Calculations on one H2 molecule in amorphous SiO2 of low density (at one cell's lowest site, centred 3.11 Å from the nearest atom of the undisturbed glass, closest contact H to O 2.87 Å, at rest) with r²SCAN+rVV10 (remark: the glass is a bond-switching model) yield a Bader charge of the molecule of 0.00 e, a bond length in the molecule of 0.746 Å, a largest displacement of an atom of the glass of 0.03 Å and a strain energy of the glass of 0.00 eV. Calculations on substitutional N at the O site in a-InGaZnO with In:Ga:Zn = 2:3:1 (on a host O site, original nearest neighbours Ga (1.85 Å), Ga (2.02 Å) and In (2.09 Å)) with HSE06 (relaxed in HSE06) (remark: a learned potential made the glass; not checked against measurements, and a related check on crystals missed; the RPA puts such levels lower in energy; one site in one model; includes a lasting rearrangement of the glass) yield a transition level below conduction band (+1/-1) of 0.60 eV. Calculations on one N atom replacing one O atom in a-InGaZnO<sub>4</sub> at a reduced density of 5.53 g/cm³ with DD-PBE0 (remark: a learned potential made the glass; not checked against measurements, and a related check on crystals missed; the sites that gave a value needn't be typical) yield a standard deviation over sites of the reaction energy of filling the O vacancy (from ½N2, charge 0 when empty and -1 when filled, Fermi level at the conduction band minimum) of 0.66 eV and a standard deviation over sites of the reaction energy of filling the O vacancy (from ½N2, charge +2 when empty and -1 when filled, Fermi level at the conduction band minimum) of 0.84 eV. Calculations on the S–vacancy complex (S<sub>O</sub>–V<sub>O</sub>) in wurtzite ZnO (P6<sub>3</sub>mc, #186) (charge +2, atom: S with 4 Zn at 2.21 to 2.28 Å, part of the defect) with DFT-r2SCAN yield a Bader charge of S (ground state) of -0.96 e. Calculations on an O atom (bonded to 3 Ga at 1.80 to 1.92 Å) (the higher in coupling of 2 such) in amorphous Ga2O3 (defect-free, quenched sample 2) with r²SCAN with semicore states (remark: such values missed their lab check; a learned potential made the glass) yield a quadrupole coupling C_Q of ¹⁷O of 4.95 MHz. Calculations on the step along [001] on the (110) surface of Cu (Fm-3m) (unreconstructed, one layer high, from the vicinal (320) surface with terraces 6.3 Å wide) with LDA on rescaled PBEsol geometries (remark: rough, as it depends on the slab's thickness; such dipoles came out smaller than the few measured ones) yield a step dipole moment per period (positive if it lowers the work function) of 0.032 D. Calculations on RuCpEt(CO)2 adsorbed on Co(0001), with a full layer of H in fcc hollows (intact molecule, surface coverage 1.19 nm^-2) with r²SCAN+rVV10 yield a shortest nonbonded distance from adsorbate H to surface Co of 2.83 Å and a largest change in Ru-C bond length on adsorption of 0.022 Å. Calculations on the reaction CCHCCHCH(C)O* → CCHCCCH(C)O* + H* on Ru(10-15) with r²SCAN+rVV10//rev-vdW-DF2 (remark: not checked against measurements) yield a reaction energy (each species adsorbed separately) of -0.03 eV. Calculations on the gas-phase dissociation SeCl(NHMe) → Se(NHMe) + Cl with CCSD(T)//ωB97X-D3(BJ) (remark: not checked against measurements) yield a bond dissociation energy at 0 K of 2.56 eV. With DFT-HSE06, we obtain for a Ti-on-Sn substitution in rutile SnO<sub>2</sub> (most stable configuration of each charge state) (remark: the supercell may bias an open shell's anisotropy; not checked against measurements) a lowest principal value of the elastic dipole (positive if it expands the crystal) (charge +1, Fermi level at the valence band top) of -9.1 eV, a middle principal value of the elastic dipole (positive if it expands the crystal) (charge +1, Fermi level at the valence band top) of -6.2 eV and a highest principal value of the elastic dipole (positive if it expands the crystal) (charge +1, Fermi level at the valence band top) of 0.7 eV. With LAK on r²SCAN geometries, we obtain for a Zn atom (neighbours O at 1.96, 1.96, 2.00 and 2.12 Å; H at 1.93 Å; nearest metal Ga at 2.83 Å; 1.93 Å from the defect) at interstitial H (charge 0; as H on metal; nearest metals Zn at 1.9 Å, Ga at 2.2 Å, Ga at 2.8 Å, Ga at 2.9 Å and Ga at 3.0 Å) in amorphous Ga-Zn oxide (Ga:Zn = 5:1) (remark: a learned potential made the glass; the isotropic part lacks core polarization; this form is never the stable one in HSE06) an isotropic ⁶⁷Zn hyperfine coupling of -36.7 MHz, a principal ⁶⁷Zn hyperfine value (smallest in size) of -28.2 MHz, a principal ⁶⁷Zn hyperfine value (middle in size) of -36.9 MHz and a principal ⁶⁷Zn hyperfine value (largest in size) of -45.1 MHz. With r²SCAN+rVV10, we obtain for one W atom on free-standing pristine graphene, at 6% biaxial tension (where it lands) (remark: this method missed its lab check) a distance from the sheet's mid-plane of 1.05 Å. Calculations on the aqueous cleavage of the Si-O bond of Si(CH2Cl)(OH)2-OSiH3 (a cluster model of a low-k film or a silane's monolayer) by F⁻ (1 M etchant, 3 more waters treated explicitly, associative channel) with PBE0-D3(BJ)/SMD//B3LYP-D4 (remark: this method missed its lab check) yield a Gibbs energy of the reactant complex relative to the separated reactants (25 °C) of 9.3 kJ/mol, a Gibbs energy of the first transition state relative to the separated reactants (Si-F forms, 25 °C) of 46.4 kJ/mol, a Gibbs energy of the intermediate relative to the separated reactants (adduct, 25 °C) of 36.6 kJ/mol, a Gibbs energy of the second transition state relative to the separated reactants (Si-O breaks, 25 °C) of 63.8 kJ/mol and a Gibbs energy of the product complex relative to the separated reactants (25 °C) of 30.2 kJ/mol. Calculations on 4-layer MoSe<sub>2</sub> with AbA CaC AbA BcB stacking (registry given bottom first, anions in caps) with HSE06 on r²SCAN+rVV10 geometries (remark: not checked against measurements) yield a mean electrostatic potential at layer 2's atoms minus layer 1's (from the bottom) of 52.7 mV, a mean electrostatic potential at layer 3's atoms minus layer 2's (from the bottom) of -46.6 mV and a mean electrostatic potential at layer 4's atoms minus layer 3's (from the bottom) of -54.1 mV. With DD-PBE0 on HSE06 geometries, we obtain for a N-on-O substitution in monoclinic ZrO<sub>2</sub> (P2<sub>1</sub>/c, #14) (charge +2, spin 1/2, on the O site with 3 Zr at a mean 2.09 Å, about C1 symmetry, nucleus: Zr with 6 O at 2.06 to 2.27 Å and 1 N at 2.26 Å, 2.26 Å from the atom with the most spin) (remark: the isotropic part is numerically unsure by about 3 MHz; the isotropic part lacks core polarization) an isotropic ⁹¹Zr hyperfine coupling a of 8.45 MHz. With HSE06 on r²SCAN geometries, we obtain for a Ga atom (bonded to 4 O; 3.02 Å from the defect) at interstitial H (charge -1; as a hydroxyl; nearest metals Ga at 2.5 Å, Ga at 2.5 Å, Zn at 2.5 Å, Zn at 2.6 Å and Zn at 2.8 Å) in gallium zinc oxide (amorphous, 1 Ga per 1 Zn) (remark: such values missed their lab check; a learned potential made the glass; metals trap two of the electrons, and in HSE06 such forms are almost never as stable as charge +1) a quadrupole coupling C_Q of ⁷¹Ga of -7.7 MHz. Calculations on the Zr + Tl system (two neutral atoms in free space) (lowest-energy state found, with respect to the isolated atoms) with scalar-relativistic Hartree-Fock (remark: not checked against measurements; lacks spin-orbit coupling, which matters here) yield an interaction energy (1.1 Å apart) of 184.1 eV, an interaction energy (1.2 Å apart) of 122.6 eV, an interaction energy (1.3 Å apart) of 83.29 eV, an interaction energy (1.4 Å apart) of 57.43 eV, an interaction energy (1.5 Å apart) of 40.05 eV and an interaction energy (1.6 Å apart) of 28.15 eV. With HISS, we obtain for an O vacancy with added F near the interface of orthorhombic Hf0.5Zr0.5O2(100) on amorphous SiO2 (at a depth of 0.3 Å in orthorhombic Hf<sub>0.5</sub>Zr<sub>0.5</sub>O<sub>2</sub>, measured from interface 1) (remark: one site in one model; shallow levels aren't counted) a stable charge across the gap of orthorhombic Hf0.5Zr0.5O2 of 1 e. With r²SCAN ΔSCF on HSE06 geometries, we obtain for an O atom (bonded to 1 Si at 1.59 Å and 2 Hf at 2.13 to 2.47 Å; 1.0 Å into the amorphous SiO2 from the SiO2/HfO2 interface nearest the channel's upper face) in a stack of HfO<sub>2</sub>/SiO<sub>2</sub> on a (110)-oriented silicon substrate (remark: atoms' shifts narrowly missed their lab check; one small model of the interface) a core-level O 1s binding-energy shift (relative to the mean line inside the amorphous SiO2 on the channel's upper face) of -0.91 eV. Calculations on a C atom (in C2H6N; bonded to 3 H and N; 2.1 Å above the adsorbate-free surface's top heavy atom) of reacted Sn(NMe2)4 (split into C6H18N3Sn (on Si) and C2H6N (on Si)) on clean Si(100)-p(2×2) surface with asymmetric dimers (adsorbed at a surface density of 0.85 × 10¹⁴ per cm²) with HSE06 ΔSCF on r²SCAN+rVV10 geometries (remark: not checked against measurements; other products may be lower) yield a core-level C 1s binding-energy shift (relative to C bonded to 3 H and N in gaseous Sn(NMe2)4) of 0.03 eV. With r²SCAN on HSE06 geometries, we obtain for Ni on Si's site in 4H-SiC (P63mc) (4H polytype, charge -2, spin 1, on the hexagonal site of Si, about C3v symmetry, nucleus: C with 4 Si at 1.87 to 1.90 Å, 4.77 Å from the atom with the most spin, mean of 6 alike) a net spin on the atom (in its Voronoi cell) of 0.016 electrons. With rev-vdW-DF2, we obtain for parallel-stacked bilayer MoS<sub>2</sub> at the midpoint of the sliding path from AbA BcB to AbA CaC (registry given bottom first, anions in caps) (remark: not checked against measurements; sensitive to the choice of valence shells) an energy relative to AbA BcB stacking of 16.21 meV per unit cell and an interlayer spacing between the facing atomic planes of 3.136 Å. With DFT-r2SCAN, we obtain for a Ru-on-Hf substitution in ferroelectric orthorhombic HfO<sub>2</sub> a Bader charge of the Ru atom (defect charge -2) of 1.15 e and a Bader charge of the Ru atom (defect charge -4) of 0.38 e. With rev-vdW-DF2, we obtain for WBr adsorbed on W(110) (remark: some starts fell apart, so it may be short-lived) a net Bader charge on the adsorbate of -0.20 e, a work function change on adsorption (one adsorbate per 1.14 nm²) of 0.40 eV and a highest harmonic wavenumber of the adsorbate of 264 cm-1. Calculations on Cl substituting Ni at the Σ3 (111)[1-10] symmetric tilt GB in Fm3̄m fluorite NiSi<sub>2</sub> (1 solute atom per 0.88 nm²) with RPBE (remark: not checked against measurements; the solute relaxes over 1 Å off that site) yield a segregation energy from a substitutional site in bulk NiSi2 (negative if bound) (most stable site) of -2.58 eV. With a collision-limit estimate on r²SCAN-D4//PBE0-D3(BJ), we obtain for the gas-phase reaction PtI → Pt + I (remark: not checked against measurements; spin-orbit coupling is treated only roughly; a ground state's spin is unsure; the program warned about an electronic state) a log10 of an upper bound on the high-pressure rate constant in s⁻¹ (200 °C) of -13.0, a log10 of an upper bound on the high-pressure rate constant in s⁻¹ (300 °C) of -8.2 and a log10 of an upper bound on the high-pressure rate constant in s⁻¹ (400 °C) of -4.8. Calculations on an In atom (bonded to 6 O at 2.14 to 2.32 Å) in amorphous In-Zn oxide (In:Zn = 5:1) (defect-free, quenched sample 2) with HSE06 on r²SCAN geometries (remark: such values missed their lab check, which had only other elements; a learned potential made the glass) yield a quadrupole coupling C_Q of ¹¹⁵In of -130 MHz. With PBE0-D3(BJ)//ωB97X-D3(BJ), we obtain for gaseous InF2(OH) (name: difluoro(hydroxo)indium) (remark: not checked against measurements) a vertical ionization energy of 12.16 eV, an adiabatic ionization energy of 11.06 eV, a vertical electron affinity of 1.11 eV, an adiabatic electron affinity of 2.07 eV and an anion vertical detachment energy of 3.15 eV. With rev-vdW-DF2, we obtain for SiCHCH2 adsorbed on Al-terminated θ-CuAl2(001) a shortest bond from adsorbate C to surface Al of 2.03 Å, a shortest bond from adsorbate Si to surface Al of 2.40 Å, a shortest bond from adsorbate Si to surface Cu of 2.47 Å, a longest C-H bond length within the adsorbate of 1.11 Å, a C-C bond length within the adsorbate of 1.53 Å and a C-Si bond length within the adsorbate of 1.89 Å. With RPBE, we obtain for Pt on Ni's site in Ni (Fm-3m) (remark: this method missed its lab check) an isotropic principal value of the elastic dipole (positive if it expands the crystal) of 6.4 eV. Calculations on an O atom (bonded to 2 In and 2 Zn at 1.94 to 2.18 Å) (the lower in coupling of 2 such) in amorphous In-Zn oxide (In:Zn = 1:1) (defect-free, quenched sample 2) with DFT-r2SCAN (remark: such values missed their lab check; a learned potential made the glass) yield a quadrupole coupling C_Q of ¹⁷O of -4.07 MHz and a field-gradient asymmetry η of 0.71. Calculations on the reaction HCOOH → O2CH* + H* (by O-H scission, with the H going to the surface's N) on clean (100) surface of TiN (surface cell area 1.16 nm²) with r²SCAN+rVV10 yield a H-N distance at the transition state (a bond that the reaction forms) of 1.43 Å, a O-H distance at the transition state (a bond that the reaction breaks) of 1.12 Å, a lower bound on the transition state's imaginary frequency of 138 cm-1 and a zero-point correction to the transition-state energy (relative to the separated reactants) of -0.07 eV.